Computed values

| crystal | case | functional | remark | result |
|---|---|---|---|---|
| amorphous In-Zn-O with In:Zn = 2:1 | In atom (bonded to 6 O; to 5 O without the defect; 3.71 Å from the defect) at an O vacancy holding one H (charge -1; as H on metal; the missing O was bonded to 3 In; nearest metals In at 1.7 Å, In at 1.9 Å, In at 2.2 Å, In at 3.3 Å and In at 3.7 Å) | HSE06 on r²SCAN geometries | such values missed their lab check, which had only other elements; a learned potential made the glass; it may ionize in a larger cell; metals trap two of the electrons, and in HSE06 such forms are almost never as stable as charge +1 | quadrupole coupling C_Q of ¹¹⁵In -285 MHz |
| rock-salt magnesium oxide | Na incorporated on the Mg sublattice complexed with Li incorporated on the Mg sublattice (Na_{Mg}–Li_{Mg}), charge 0, spin 1, about C2v symmetry, nucleus: Mg with 6 O at 2.02 to 2.14 Å, 2.14 Å from the atom with the most spin, mean of 2 alike | HSE06 hybrid DFT | HSE06, which gave the structure, may spread the hole too far; the isotropic part lacks core polarization | principal ²⁵Mg hyperfine value (smallest in size) 1.91 MHz; principal ²⁵Mg hyperfine value (middle in size) 2.94 MHz; principal ²⁵Mg hyperfine value (largest in size) 2.95 MHz |